Simulation summary

Q: What does hybrid DFT (HSE06) give for an O vacancy with added N near the interface of amorphous HfO2 on amorphous InGa3Zn2O8 (0.7 Å into the amorphous InGa3Zn2O8 from interface 1) (remark: one site in one model; a nearby site is lower; a lower state of another sort isn't counted; a lower structure may be missing; includes a wider rearrangement of the stack; an unsure charge correction; not checked against measurements)?
A: The binding energy (positive if bound) relative to a free N atom (Fermi level at the VBM of amorphous InGa3Zn2O8) is 10.34 eV and the binding energy (positive if bound) relative to a free N atom (Fermi level at mid-gap of amorphous InGa3Zn2O8) is 6.05 eV.

Q: What does HISS give for a regular Si-Si bond with added N near the interface of SiO2 on Si0.75Ge0.25(001) strained to Si (1.6 Å into the Si0.75Ge0.25 from interface 1) (remark: one site in one model; the defect moves or rebonds away from this site; not checked against measurements)?
A: The binding energy (positive if bound) relative to a free N atom (charge +1 before and after) is 8.11 eV, the binding energy (positive if bound) relative to a free N atom (Fermi level at the VBM of Si0.75Ge0.25) is 7.09 eV and the binding energy (positive if bound) relative to a free N atom (Fermi level at mid-gap of Si0.75Ge0.25) is 6.50 eV.

Q: What does hybrid DFT (HSE06) give for N-decorated O vacancy near the interface of amorphous ZrO2 on amorphous SiO2 (in the amorphous ZrO2, 1.2 Å away from interface 1) (remark: one site in one model; the defect moves or rebonds away from this site; a lower structure may be missing; includes a wider rearrangement of the stack; not checked against measurements)?
A: The binding energy (positive if bound) relative to a free N atom (charge +2 before and after) is 1.60 eV.

Q: What does hybrid DFT (HSE06) give for an O vacancy with added N near the interface of amorphous HfO2 on amorphous InGaZn4O7 (0.2 Å into the amorphous HfO2 from interface 1) (remark: one site in one model; the defect moves or rebonds away from this site; a lower structure may be missing; includes a wider rearrangement of the stack; not checked against measurements)?
A: The binding energy (positive if bound) relative to a free N atom (charge +2 before and after) is 2.19 eV and the binding energy (positive if bound) relative to a free N atom (Fermi level at the CBM of amorphous InGaZn4O7) is 2.27 eV.

Q: What does hybrid DFT (HSE06) give for an O vacancy plus N close to the interface between orthorhombic-phase Hf0.5Zr0.5O2(100) and amorphous Al2O3 (in the amorphous Al2O3, 0.0 Å away from interface 1) (remark: one site in one model; a lower structure may be missing; not checked against measurements)?
A: The binding energy (positive if bound) relative to a free N atom (charge +2 before and after) is 1.73 eV and the binding energy (positive if bound) relative to a free N atom (Fermi level at mid-gap of orthorhombic Hf0.5Zr0.5O2) is 3.36 eV.

Task: estimate the HISS result for an O vacancy with added N near the interface of amorphous HfO2 on amorphous In2O3 (1.3 Å into the amorphous In2O3 from interface 1) (remark: one site in one model; a nearby site is lower; a lower state of another sort isn't counted; a lower structure may be missing; the defect moves or rebonds away from this site; includes a wider rearrangement of the stack; an unsure charge correction; not checked against measurements).
Answer: binding energy (positive if bound) relative to a free N atom (Fermi level at the CBM of amorphous In2O3) 2.65 eV

Task: estimate the hybrid DFT (HSE06) result for N-decorated O vacancy near the interface of amorphous HfO2 on amorphous SiO2 (in the amorphous HfO2, 5.5 Å away from interface 1) (remark: one site in one model; not checked against measurements).
Answer: binding energy (positive if bound) relative to a free N atom (charge +1 before and after) 3.48 eV, binding energy (positive if bound) relative to a free N atom (charge 0 before and after) 5.87 eV and binding energy (positive if bound) relative to a free N atom (Fermi level at the CBM of amorphous HfO2) 9.05 eV

Task: estimate the hybrid DFT (HSE06) result for an O vacancy with added N near the interface of SiO2 on Si(001) (model 3) (1.8 Å into the amorphous SiO2 from interface 1) (remark: one site in one model; includes a wider rearrangement of the stack; its depth differs with its charge; not checked against measurements).
Answer: binding energy (positive if bound) relative to a free N atom (Fermi level at the VBM of Si) 7.02 eV and binding energy (positive if bound) relative to a free N atom (Fermi level at the CBM of Si) 6.58 eV